monoclinic Cu$_{10}$BaP$_4$ (space group C2/m) | DFT (r2SCAN) | crystal density 6.96 g/cm³ | energy above the convex hull of competing phases 28 meV per atom | E$_{coh}$ 3.92 eV per atom | D(E$_F$) 0.23 per eV per atom